| Crystal | Symmetry | Case | Functional | Remark | Result |
|---|---|---|---|---|---|
| diamond-cubic Ge | Fd-3m | Cd on Ge's site, at the measured lattice, charge -2, atom: Ge with 3 Ge at 2.42 to 2.43 Å and 1 Cd at 2.51 Å, 2.5 Å from the defect | HSE06 ΔSCF on r²SCAN geometries | such values missed their lab check; one k-point can split like atoms by about 0.3 eV | Ge 2p core-level shift relative to the perfect crystal -1.04 eV |
| [Zn(C₂H₄N₄)(H₂O)₅]2+ cation in aqueous media | - | octahedral, singlet, ligand bound by 1 ring N, protonated at ring N; ligand, in any protonation state: 3-amino-1,2,4-triazole | ωB97M-V/SMD//B3LYP-D4 with 12 explicit outer waters | - | total IAO charge of the explicit outer hydration shell 0.61 e |
| tetragonal rutile SnO₂ | - | Ga_Sn, charge +1, spin 1, about C2v symmetry, nucleus: O with 1 Ga at 1.98 Å and 2 Sn at 2.09 Å, 2.8 Å from the atom with the most spin, mean of 2 alike | PBEsol on HSE06 geometries | not a gapped ground state in this method | ¹⁷O hyperfine coupling (A_xx + A_yy + A_zz)/3 -1.06 MHz; b(¹⁷O) in A∥ = a + 2b -5.30 MHz; ¹⁷O quadrupole coupling constant 5.32 MHz; net unpaired spin inside the atomic Voronoi polyhedron 0.093 electrons |
| Sn_6 cluster on monolayer WSe₂ | - | lowest total energy among the structures sampled, no cluster-surface reaction | DFT-PBEsol | the same calculation in r2SCAN+rVV10 missed its lab check | island binding energy per atom with respect to well-separated adatoms (> 0 if bound) 1.97 eV; binding energy of one atom to the rest of the adsorbed cluster, relative to an isolated adatom (positive if bound) 2.74 eV; energy to split into supported clusters of 4 and 2 atoms 3.27 eV; energy to split into supported clusters of 3 and 3 atoms 3.75 eV |
| Si(111) capped by a monolayer of H, one on each topmost Si | - | etch step Cl(g) → Cl (on the site's own Si), with none of the surface's bonds parted (the first reaction of Cl• near the Si-Si back bond of (*Si)3SiCl), surface area of 1.15 nm² per cell | r²SCAN+rVV10 | not checked against measurements; its electronic state is in doubt; without the halogen atom's spin-orbit coupling | reaction energy from the separated reactants to the product -1.22 eV |
| a free-standing (10-10) film of 5 cation layers cut from wurtzite (P63mc) AlN | - | bare | HSE06 on r²SCAN+rVV10 geometries | this method missed its lab check; the k-mesh can miss a band edge | average bulk-referenced IP of the two surfaces 6.85 eV |
| amorphous In-Ga-Zn oxide (In:Ga:Zn = 3:2:1) | - | O atom (bonded to 1 In and 2 Ga; 3.64 Å from the defect) at interstitial H (charge -1; as a hydroxyl; nearest metals Zn at 2.3 Å, Ga at 2.5 Å, In at 2.7 Å, In at 2.7 Å and In at 2.7 Å) | DFT-r2SCAN | such values missed their lab check; a learned potential made the glass; it may ionize in a larger cell; metals trap two of the electrons, and in HSE06 such forms are almost never as stable as charge +1; includes a lasting rearrangement of the glass | NQCC C_Q for ¹⁷O 3.42 MHz; asymmetry parameter η of the electric field gradient tensor 0.19 |
| Pd_i in amorphous TiN | - | largest interstitial voids as initial sites, relaxed, arithmetic mean over sites | DFT-r2SCAN | a learned potential made the glass | QTAIM charge of Pd at the saddle point of the hop with the smallest migration barrier -0.25 e; V_Bader(Pd) at the lowest-barrier saddle point 17.9 Å3; Pd magnetic moment at the saddle point of the easiest hop 0.0 μ_B; d_NN(Pd) at the saddle point of the lowest-barrier hop 2.07 Å |
| polar Pca2₁ ZrO₂ containing Sb on 12.5% of cation sites together with compensating O-site vacancies on 3.12% of O sites | - | 0 GPa, Zr₂₈Sb₄O₆₂ quasirandom supercell, single configuration, single domain, 1-axis on the long axis, 3-axis on the polarization vector as defined from cubic fluorite | DFT-PBEsol | not checked against measurements; functionals disagree widely | piezoelectric coefficient e33 -1.92 C/m² |
| BF₃ on OH-terminated hexagonal La₂O₃(0001) with 10.0 OH per square nanometre | - | undissociated, 0.83 molecules/nm² | r²SCAN+rVV10 | one of several forms of this termination; the surface is metastable, as it has a lower form | closest bonding distance of adsorbate F to surface La 2.71 Å; closest bonding distance of adsorbate B to surface O 1.46 Å; O-H(surf)···F hydrogen bond length (shortest, H···F) 1.92 Å; largest change in B-F bond length on adsorption 0.141 Å |
| wurtzite GaN | P6₃mc | Hg_Ga, net magnetization 1 μB (q = 0), 0 μB (q = -1) | HISS | - | configuration-coordinate difference ΔQ between the q = 0 and q = -1 equilibrium geometries 2.51 amu^½ Å; max. atomic displacement, 0/-1 0.15 Å |
| breaking of the Si-N bond by OH⁻(aq) in SiN_x modeled as the cluster Si(OH)₃-NHSiF₃ | - | 3 additional explicit water molecules, 1 M etchant, associative mechanism | ωB97M-V/C-PCM//B3LYP-D4 | this method missed its lab check | free energy of the product complex with respect to the isolated reactants at 25 °C -43.4 kJ/mol |
| gaseous NbBr2⁻ | - | quintet, anion of: niobium dibromide | ωB97X-D3(BJ) | a ground state's spin is unsure | central atom–ligand distance d(Nb–Br) 2.581 Å; θ(Br–Nb–Br) 179 ° |
| the reaction Co(PF3)2* → Co(PF3)* + PF3* on Co/Si-terminated CoSi(100) | - | - | harmonic transition-state theory on rev-vdW-DF2 | this method missed its lab check on barriers; no saddle, as the path falls straight to the products | common logarithm of the rate constant of the back reaction in s⁻¹ per site, at 300 °C and unit coverages 11.7 |
| *Mo(OH)Cl₄ + *H → *MoCl₄ + *H₂O on Mo(110) | - | - | harmonic transition-state theory on rev-vdW-DF2 | this method missed its lab check on barriers; only an estimate, as no saddle converged | log10 k_fwd (s⁻¹ per site, unit coverages) at 200 °C 5.5; log10 k_fwd (s⁻¹ per site, unit coverages) at 300 °C 7.0; log10 k_fwd (s⁻¹ per site, unit coverages) at 400 °C 8.2; common logarithm of the rate constant of the back reaction in s⁻¹ per site, at 300 °C and unit coverages 9.8 |
| SiH* → H* + Si* step on silicon-terminated NiSi₂(111) | - | - | optB88-vdW//rev-vdW-DF2 | not checked against measurements | reaction energy at infinite separation of the adsorbed species -0.32 eV |
| Cu_6 cluster adsorbed on Ag(111) | - | without surface reaction | r²SCAN+rVV10 | this method missed its lab check | energy of the heaped or upright form less the flat-lying form 0.12 eV |
| beta-Si3N4 | P63/m | Fe on Si's site, charge 0, spin 2, about Cs symmetry, nucleus: N with 2 Si at 1.70 to 1.71 Å and 1 Fe at 1.86 Å, 1.86 Å from the atom with the most spin, mean of 2 alike | DFT-HSE06 | the ground state is unsure | principal component of A(¹⁴N) with the smallest absolute value 3.87 MHz; ¹⁴N principal hyperfine coupling constant (middle by magnitude) 4.98 MHz; ¹⁴N hyperfine A-tensor eigenvalue with the largest absolute value 8.75 MHz; core polarisation term of the ¹⁴N isotropic HFCC -1.51 MHz |
| adlayer of Cp on Si-terminated C54-TiSi2(111) | - | in-plane cell area 1.36 nm² | rev-vdW-DF2 | not checked against measurements | E_form per adsorbate (mean, 1.5 nm⁻², reference states CH₄(g), H₂(g)) 5.46 eV; E_form per adsorbate (mean, 2.2 nm⁻², reference states CH₄(g), H₂(g)) 5.54 eV; E_form per adsorbate (mean, 2.9 nm⁻², reference states CH₄(g), H₂(g)) 5.58 eV; E_form per adsorbate (mean, 3.7 nm⁻², reference states CH₄(g), H₂(g)) 5.66 eV; E_form per adsorbate (mean, 4.4 nm⁻², reference states CH₄(g), H₂(g)) 5.78 eV |
| HfZrO4 | Cmmm | Na on Zr's site | r²SCAN with HSE06 band edges | a further charge may be stable | highest stable charge state 0.00 e; lowest thermodynamically stable charge state -3 e |
| SiO₂(101) (α-cristobalite, 4.9 single silanols/nm²) | - | band of the antisymmetric N-H stretch of NH2 bonded to Hf and N (one mode per cell) at the reacting site after the step O-HfCl3* + N2H4 → O-HfCl2(NHNH2)* + HCl (earlier: HfCl4 binds at O-H and loses Cl as HCl), in-plane cell area of 1.6 nm² | rev-vdW-DF2 | such values missed their lab check in r2SCAN+rVV10; the product may have lower forms | harmonic wavenumber 3411 cm^-1 |
| F_O in amorphous In-Zn oxide (In:Zn = 1:5) | - | Fermi level at the conduction band edge, reference states ½F₂ and ½O₂, oxygen site with original nearest neighbors Zn (1.94 Å) and In (2.09, 2.25 Å) | DFT-r2SCAN | a learned potential made the glass; not checked against measurements; one site in one model; may include the glass's own relaxation; in a larger cell the conduction band may take its electrons; includes a lasting rearrangement of the glass | formation energy in charge state -1 1.03 eV |
| F on O's site in amorphous InGaZnO4 | - | at an O site originally bonded to Ga at 1.89 Å, Zn at 2.07 Å, In at 2.13 Å, Zn at 2.15 Å, Fermi level at the conduction band minimum, against ½F2 and ½O2 | HSE06 (relaxed in HSE06) | a learned potential made the glass; not checked against measurements; one site in one model; includes a lasting rearrangement of the glass | formation energy in charge state -1 0.15 eV |
| cleavage of the Si–Br bond by water, assisted by HF, in the Si(SiH₃)₃–Br cluster model of halogen-etched silicon in aqueous solution | - | 3 additional explicit water molecules, 1 M etchant, associative mechanism | LC-ωPBE-D3(BJ)/SMD//B3LYP-D4 | this method missed its lab check; no saddle was found, so a constrained structure stands in for it | free energy of the Si–O bond-forming transition state TS1 relative to the isolated reactants at 25 °C 39.8 kJ/mol |